First-principles data

CaTa2O6 (Pbcn), (311) surface by r2SCAN → specific surface energy 1.08 J m-2
Sr2PtZnGa2 (Cm), no spin by r2SCAN → formation enthalpy -0.63 eV per atom
Ag6HgBr8 (Fm-3m) by r2SCAN → formation enthalpy -0.47 eV per atom
CdSc2S4 thiospinel by HSE06 → magnetic moment per atom 0.00 μ_B/atom
Ba8O7 (Fm-3m) by optB86b-vdW → formation enthalpy -2.52 eV per atom
ZnInAsTe (R3m) by G0W0 with spin-orbit coupling → calculated energy gap 0.86 eV
Sc3MgRu2 (P4/mmm) by linear response in r2SCAN → λ_ep 0.24
CuCdAlS3 (Cm) by a thermal average over PBEsol's bands (fitted to HSE06's) → electron conductivity effective mass (HSE06) 0.235 m₀